Simulation summary

At the DFT-PBEsol level, CaAgBiO4 in I-4 shows a density of 5.034 g/cm³, a mean distance to the nearest neighbour of 2.087 Å, a lattice constant a of 5.227 Å and a mean distance from the Bi site to its 4 nearest neighbours of 2.018 Å.
According to DFT (r2SCAN), Ba4Cu3Au in P-6m2 has a density of 5.228 g/cm³, a mean distance to the nearest neighbour of 2.983 Å, a lattice constant a of 4.550 Å, a lattice constant c of 16.60 Å, a mean distance from Cu to its 3 nearest neighbours of 2.627 Å and a mean distance from Au to its 3 nearest neighbours of 2.627 Å.
At the DFT (r2SCAN) level, ScPtAgIn in F-43m shows a density of 10.56 g/cm³, a mean distance to the nearest neighbour of 2.870 Å, a lattice constant a of 6.628 Å and a mean distance from the Ag site to its 8 nearest neighbours of 2.870 Å.
When SnS2 (hexagonal, P-3m1) is measured, the density is 4.5 g/cm³. At the r²SCAN+D3(BJ) level, SnS2 in Fd-3m shows a density of 4.375 g/cm³, a mean distance to the nearest neighbour of 2.568 Å, a lattice constant a of 10.35 Å and a shortest distance from Sn to another atom of 2.568 Å.
At the DFT (r2SCAN) level, Heusler Co2MnGa in Fm-3m (+1.6% uniaxial strain along [110]) shows a density of 8.738 g/cm³, a mean distance to the nearest neighbour of 2.454 Å, a shortest distance from Ga to its first shell of neighbours of 2.453 Å, a longest distance from Ga to its first shell of neighbours of 2.476 Å and a mean transverse strain of -0.398 %.
At the DFT (r2SCAN) level, Mg4BiAsN6 in Cm shows a density of 4.877 g/cm³, a mean distance to the nearest neighbour of 1.950 Å, a lattice constant a of 5.865 Å, a lattice constant b of 10.16 Å, a lattice constant c of 5.315 Å and a β of the conventional cell of 90.32 °.
At the DFT-PBEsol level, MnCo5As in P4/mmm (remark: doubtful) shows a density of 8.984 g/cm³, a mean distance to the nearest neighbour of 2.345 Å, a lattice constant a of 3.538 Å, a lattice constant c of 6.270 Å and a mean distance from the As site to its 8 nearest neighbours of 2.319 Å.
At the HSE06+D3 level, MgOBr in C2/m shows a density of 3.783 g/cm³, a mean distance to the nearest neighbour of 2.071 Å, a lattice constant a of 5.900 Å, a lattice constant b of 3.922 Å, a lattice constant c of 9.130 Å and a β of the conventional cell of 92.31 °.